Simulation summary

Fe-Pt-Ni compound FePtNi2 (space group P-6m2), (11-20)-oriented surface, 5.3 Å film; GGA-PBE; E_surf 1.96 J m⁻²
thorium nickel phosphide ThNi2P2 (space group P4/nmm), (100)-oriented surface, 10.2 Å film; MACE-MPA-0 (machine-learned potential); E_surf 1.16 J m⁻²
ordered Cd0.5Mg0.5S0.5Se0.5 (space group R3m), (11-20)-oriented surface, 4.2 Å film; MACE-MPA-0 (machine-learned potential); E_surf 0.30 J m⁻²
FeCoB2 (space group Amm2), (010) surface, 7.2 Å film; GGA-PBE; E_surf 3.20 J m⁻²
LaCoAl4 (space group Pmma), (001) surface, 6.9 Å film; LDA (remark: doubtful: it includes the strain energy of another functional's geometry); E_surf 1.36 J m⁻²
face-centered cubic Au, (001)-oriented surface, 10.2 Å film; GGA-PBE (remark: doubtful: it includes the strain energy of another functional's geometry); E_surf 1.17 J m⁻² [measured: Au (Fm-3m): mean surface energy = 1.4 J/m² (solid-vapor)]
IrO2 (space group P42/mnm), (100) surface, 9.0 Å film; GGA-PBE (remark: doubtful: it includes the strain energy of another functional's geometry); E_surf 1.92 J m⁻²
CdHg2Zn3Se6 (space group Cm), (010) surface, 19.0 Å film; MACE-MPA-0 (machine-learned potential); E_surf 0.15 J m⁻²